Computed values

According to r2SCAN0, tetragonal Ba2TiSnO6 (#123) (P4/mmm configuration, 67% heteroatomic pairs) (remark: doubtful: it includes the strain energy of another functional's geometry) has a relative energy vs. Fm-3m ordering of 7.611 meV per atom.

According to mBEEF, Sr2TiRuO6 (P4/mmm) (P4/mmm order with 67% unlike pairs) (remark: doubtful: it includes the strain energy of another functional's geometry) has a relative energy vs. Fm-3m ordering of 19.95 meV per atom.

According to HISS, tetragonal HgSnBi2 (#131) (remark: doubtful: it includes the strain energy of another functional's geometry) has a relative energy vs. Fm-3m ordering of -1.632 meV per atom.

According to optB86b-vdW, tetragonal Cs2NaScCl6 (#123) (P4/mmm configuration, 33% heteroatomic pairs) (remark: doubtful: it includes the strain energy of another functional's geometry) has a relative energy vs. Fm-3m ordering of 99.34 meV per atom.

At the AM05 level, tetragonal ScCu2Zn (#123) (P4/mmm configuration, 33% heteroatomic pairs) (remark: doubtful: it includes the strain energy of another functional's geometry) shows a relative energy vs. Fm-3m ordering of 107.9 meV per atom.

According to r2SCAN, HfCo2Sn (P4/mmm) (remark: doubtful: it includes the strain energy of another functional's geometry) has a relative energy vs. Fm-3m ordering of 209.9 meV per atom.

At the r2SCAN+SOC level, tetragonal Pb2HfNbO6 (#123) (P4/mmm configuration, 33% heteroatomic pairs) (remark: doubtful: it includes the strain energy of another functional's geometry) shows a relative energy vs. Fm-3m ordering of -3.140 meV per atom.

According to GAM, tetragonal Ir2ZnAl (#131) has a relative energy vs. Fm-3m ordering of 4.650 meV per atom.

According to SevenNet-l3i5 (machine-learned potential), TiCu2Al (P4/mmm) (P4/mmm order with 67% unlike pairs) has a relative energy vs. Fm-3m ordering of 103.2 meV per atom.

At the LDA level, cubic ScCo2Sn (#221) (remark: doubtful) shows a relative energy vs. Fm-3m ordering of 161.3 meV per atom, a Poisson's ratio from the Hill-averaged bulk and shear moduli of 0.303, a v_L (polycrystal) of 5.202 km/s, a transverse wave speed c_T in a polycrystalline solid of 2.768 km/s and a Debye temperature derived from elastic moduli of 381.6 K.

According to PBEsol, tetragonal Ba2RuFeO6 (#123) (P4/mmm configuration, 67% heteroatomic pairs) (remark: doubtful) has a relative energy vs. Fm-3m ordering of -8.491 meV per atom.

According to PET-OMAD-S (machine-learned potential), Ni6SiGe (P4/mmm) (P4/mmm order with 67% unlike pairs) has a relative energy vs. Fm-3m ordering of -3.261 meV per atom.

At the MACE-MPA-0 (machine-learned potential) level, tetragonal ScAgIn2 (#123) (P4/mmm configuration, 33% heteroatomic pairs) (remark: doubtful: the cells may differ in a second way, such as a distortion that only some of them made, so their differences needn't come from the stated change) shows a relative energy vs. Fm-3m ordering of -27.18 meV per atom.

At the r2SCAN level, HfAgF6 (P4/mmm) (P4/mmm order with 67% unlike pairs) (remark: doubtful: it includes the strain energy of another functional's geometry) shows a relative energy vs. Fm-3m ordering of -33.56 meV per atom.

According to rMS-RPBEl, tetragonal TiTa2Mo (#131) (remark: doubtful: it includes the strain energy of another functional's geometry) has a relative energy vs. Fm-3m ordering of -8.953 meV per atom.

According to HISS, tetragonal Ba2YAuO6 (#123) (P4/mmm configuration, 67% heteroatomic pairs) (remark: doubtful: it includes the strain energy of another functional's geometry) has a relative energy vs. Fm-3m ordering of 135.0 meV per atom.

According to MACE-MPA-0 (machine-learned potential), tetragonal ZrCo2Al (#123) (P4/mmm configuration, 33% heteroatomic pairs) has a relative energy vs. Fm-3m ordering of 119.4 meV per atom.

According to LDA, tetragonal MgSnF6 (#123) (P4/mmm configuration, 33% heteroatomic pairs) (remark: doubtful: it includes the strain energy of another functional's geometry) has a relative energy vs. Fm-3m ordering of 279.1 meV per atom.

At the optB88-vdW level, K2ZrTaN6 (P4/mmm) (P4/mmm order with 67% unlike pairs) (remark: doubtful: it includes the strain energy of another functional's geometry) shows a relative energy vs. Fm-3m ordering of 11.81 meV per atom.

According to HSE06, tetragonal MnFe3 (#123) (remark: doubtful: it includes the strain energy of another functional's geometry) has a relative energy vs. Fm-3m ordering of 44.86 meV per atom.

At the vdW-DF3-opt2 level, Pb2HfTiO6 (P4/mmm) (P4/mmm order with 67% unlike pairs) (remark: doubtful: it includes the strain energy of another functional's geometry) shows a relative energy vs. Fm-3m ordering of 10.48 meV per atom.